Compound  Symmetry  Case  Method  Remark  Result
Hf1 In3 Nb2 Ti6  Cmmm  -  DFT-HSE06  -  volume 19 Å³/atom
CaPbSeO6  P312  -  DFT-PBEsol  -  bulk modulus 97 GPa
Ba2NF  R-3m  -  r²SCAN+D4  doubtful  mean electronic relative permittivity 4.834; long-wavelength refractive index (mean over directions) 2.199
Ge1 I1 O6 Sc1  P312  in the unit cell of ScPbIO6  DFT-PBEsol  without LO-TO splitting  highest zone-center phonon frequency 614 cm-1
Fe2 Pd1 Pt5  I4/mmm  -  PET-OMat-S (machine-learned potential)  not the ground state  bulk modulus 195 GPa
ordered Ba0.5Sr0.5ZnSi0.5Ge0.5  P3m1  -  DFT-r2SCAN  -  density of states within about 0.2 eV of the Fermi level 0.215 states/eV per atom; Drude plasma energy (in the basal plane) 2.224 eV; Drude plasma energy (along c) 0.934 eV; resistivity times mean free path, ρλ (mean over directions) 65.50 10⁻¹⁶ Ω m²; resistivity times mean free path, ρλ (in the basal plane) 50.04 10⁻¹⁶ Ω m²
Fr2Tl2I3Br  Pm  +2% uniaxial strain along [001], other dimensions held  DFT-PBEsol  without LO-TO splitting  highest zone-center phonon frequency 72 cm-1
Ru1 Sn2  I4/mcm  biaxial ε∥ = -0.8%, (100) plane  DFT-HSE06  -  lowest optical phonon at the zone centre (negative if imaginary) 87.66 cm⁻¹